Simulation summary

formula & symmetry & case & functional & remark & result \\
\hline
NbTi₃Si₄ & Pmmm & ε_biax = -2.4% in the (001) plane & PBEsol & - & lattice parameter a 3.464 angstrom; lattice constant b 4.210 angstrom; c-axis length 7.753 angstrom; D_calc 5.124 g/cc; average nearest-neighbor distance 2.589 angstrom; distance from silicon to the closest atom in its first coordination shell 2.571 angstrom \\
TiCrCl6 & - & sheet & PBEsol & doubtful: the gap is so narrow that the bands may be crossed or inverted & computed band gap E_g 0.09 eV \\
Ta₂WRu & P4/mmm & -3% [110] uniaxial strain & PET-OMat-S (machine-learned potential) & - & volume per atom 16.4 Å3/atom \\
Al₃PAsSb & Cm & ε_biax = +3% in the (001) plane & PBE0 & - & computed band gap E_g 2.25 eV \\
Rb₂MgFeF₆ & R-3m & - & PBE+U & - & ΔE_f -3.15 eV per atom \\
In₂AlAs₂Sb & Imm2 & +2.4% [001] uniaxial strain & optB88-vdW & - & volume per atom 29.8 Å3/atom \\
YSc₂N₃ & P-3m1 & - & PBE & - & volume per atom 12.5 Å3/atom \\
SrHfTe6 & - & sheet & PBEsol & - & lattice parameter a 4.289 angstrom; average nearest-neighbor distance 3.051 angstrom; out-of-plane distance between the outermost atoms 9.126 angstrom; distance from tellurium to the closest atom in its first coordination shell 2.910 angstrom; longest Te bond length in the first coordination shell 3.792 angstrom \\